formula & symmetry & case & functional & remark & energy of formation [eV] & observed \\
\hline
Cd8S5SeTe2 & Pmm2 & neutral Cd vacancy (site 1 of 6), 32-atom cell, from the pure elements & r²SCAN & doubtful & 3.13 & - \\
Hf$_3$SiC & #63 & neutral O in an interstitial position, 30-atom host supercell, chemical potentials taken from the elemental phases & GGA-PBEsol & - & -3.69 & - \\
Sn$_2$Si$_5$CGe$_6$ & #1 & neutral Cu in an interstitial position, 28-atom host supercell, chemical potentials taken from the elemental phases & vdW-DF2 & doubtful: it includes the strain energy of another functional's geometry & 1.02 & - \\
Ta$_2$V$_3$Ni & #166 & neutral vanadium vacancy defect, 24-atom host supercell, chemical potentials taken from the elemental phases & SevenNet-0 (machine-learned potential) & - & 1.91 & - \\
Ba$_2$SrIn$_2$As$_4$ & #2 & neutral Ba vacancy defect, 36-atom host supercell, chemical potentials taken from the elemental phases & HSE06 & doubtful: it includes the strain energy of another functional's geometry & 4.28 & - \\
Be2Hf & P6/mmm & neutral Hf vacancy, 36-atom cell, Hf-rich & PET-MAD-S 1.6 (machine-learned potential) & - & 5.32 & - \\
Cd$_2$Hg$_2$STe$_3$ & #25 & neutral Hg antisite on the Cd site (next to 2 S and 2 Te), 32-atom host supercell, chemical potentials taken from the elemental phases & HSE06 & doubtful: it includes the strain energy of another functional's geometry & 0.84 & - \\
cubic diamond (C) & - & neutral lattice vacancy, 54-atom host supercell, chemical potentials taken from the elemental phases & LDA & doubtful: it includes the strain energy of another functional's geometry & 6.54 & C (graphite, P63/mmc): vacancy formation energy 7 eV (experimental estimate) \\